O at the Σ11 (332)[1-10] symmetric tilt grain boundary in bcc Mo, most stable site, one solute atom per 0.93 nm²
functional: r2SCAN meta-GGA
minimum O-Mo distance from the solute: 2.01 Å
atoms-in-molecules (AIM) charge of the O solute atom: -1.24 e
volume of the Voronoi polyhedron around the O solute: 11.3 Å³